Simulation summary

## AgCa2GaRh (Imm2, #44)
PBEsol results
remark: without LO-TO splitting
highest Γ-point phonon frequency: 236 cm⁻¹

## Cu2CdSiTe3S (Cm)
HSE06 results
mean atomic volume: 25.8 Å³ per atom

## CuNiO2 (C2/m, #12), -1% biaxial strain in the (001) plane
r2SCAN results
remark: doubtful
a-axis lattice constant: 5.368 Å
unit cell dimension b: 2.791 Å
lattice parameter c: 5.591 Å
density: 6.797 g/cm^3
mean distance to the closest neighbouring atom: 1.979 Å
shortest Cu–neighbor distance in the first coordination shell: 1.961 Å

## Hf4PdPt (P4/mmm, #123)
r2SCAN results
resistivity ρ at 300 K: 16.8 μΩ·cm

## wurtzite GeSi
GFN1-xTB (tight binding) results
mean atomic volume: 23.2 Å³ per atom

## BiInS3 (P21/m, #11)
PET-OMat-S (machine-learned potential) results
ΔE_f: -0.45 eV atom⁻¹

## F8MgNbO2V (Cm, #8), +2.4% uniaxial strain along [100]
LDA+U results
mean atomic volume: 13.5 Å³ per atom

## RbTaOI2Br2 (C2)
PBEsol results
remark: doubtful: it includes the strain energy of another functional's geometry
ΔE_f: -1.58 eV atom⁻¹

## OPYZn (P4/nmm, #129)
PBEsol results
ΔE_f: -1.90 eV atom⁻¹

## B2 MnPd, +1.2% biaxial strain in the (001) plane
SCAN results
remark: not the ground state
density of states within about 0.2 eV of the Fermi energy: 0.394 states/eV per atom
spin polarization near the Fermi level: -33.93 %
maximum site-projected spin moment: 4.144 μ_B
experiment: unstrained MnPd (CuAuI type, P4/mmm): ordered moment 4.4 μB (for Mn, 298 K, neutron diffraction)

## Zr3Ga (Pmmn)
HSE06 results
density of states within about 0.2 eV of the Fermi energy: 0.580 states/eV per atom

## LaS2 (Immm, #71)
PBEsol results
max. Γ phonon freq. (computed cell): 496.0 cm⁻¹